DFT results

Within rev-vdW-DF2//r2SCAN+rVV10, the etch step (*O)2SiF2 + HF(g) → (*O)SiF3 + *OH (HF breaking the Si-O back bond, with a neighbouring group of the surface as the proton's relay; once the site has reacted with 1 HF) on amorphous SiO2 surface with 1.4 free OH/nm² (central Si with r(Si–F) = 1.58, 1.58 Å and r(Si–O) = 1.59, 1.60 Å before reaction, scissile bond 1.60 Å, A_cell = 1.45 nm²) (remark: r2SCAN+rVV10 missed its lab check on barriers; one patch of a glass that a learned potential made; one site of one small amorphous model; other bonds change too; the surface is metastable, as it has a lower form) is found to have an intrinsic activation barrier (referenced to the adsorbed reactants) of 1.28 eV, a saddle-point energy relative to the separated-reactant asymptote of 0.88 eV and a ΔE‡_overall (maximum of E_j − E_i with state j after state i) of 1.28 eV.
Within DFT (r2SCAN), an O atom (bonded to 1 Ga and 2 Zn; 3.79 Å from the defect) at interstitial H (charge +1; as a hydroxyl; nearest metals Zn at 2.4 Å, In at 2.5 Å, Zn at 2.8 Å, Zn at 2.9 Å and Ga at 3.2 Å) in amorphous InGaZnO4 with a low mass density of 4.75 g cm⁻³ (remark: such values missed their lab check; a learned potential made the glass; includes a lasting rearrangement of the glass; the sign means little, as η is near 1) is found to have an electric quadrupole coupling constant C_Q of the O-17 nucleus of 3.87 MHz and a η (EFG) of 0.96.
Y at the Hf position (YHf) in monoclinic HfO2 (spin-polarized, total moment 1 μB at charge state 0 and 0 μB at charge state -1) was studied in hybrid DFT (HSE06) (remark: the same atoms are lower as another defect; such values missed their lab check), where its 1D effective phonon energy ħΩ, charge 0, 0/-1 CCD equals 24 meV, its relaxation energy in charge state -1, from the equilibrium geometry of charge state 0 equals 1.27 eV, its S (q = -1, from the q = 0 geometry) equals 39, its 1D effective phonon energy ħΩ, charge -1, 0/-1 CCD equals 28 meV and its photoluminescence linewidth at 0 K for recombination of a conduction-band electron with the defect in charge state 0 equals 0.54 eV.
Within transition-state theory on r2SCAN+rVV10, the reaction [C6H15O3Si]* + Hf(NEtMe)4 → NEtMe* + [C6H15O3Si]Hf(NEtMe)3* (Hf(NEtMe)4 = tetrakis(ethylmethylamido)hafnium) at a full inhibitor layer of trimethoxy(propyl)silane (bound by Si(nPr)(OMe)3 → SiC6H15O3* + ½ H2; 1.9 per nm²) on bare Ru(0001) (1.57 nm² cell, gas at 10 Pa) (remark: not checked against measurements; with estimated vibrations) is found to have a log10 of the frequency factor for reaction of the adsorbed molecule in s⁻¹ at 250 °C of 9.7 and a decadic logarithm of the rate coefficient in s⁻¹ for reaction out of the adsorbed state at 250 °C of -14.5.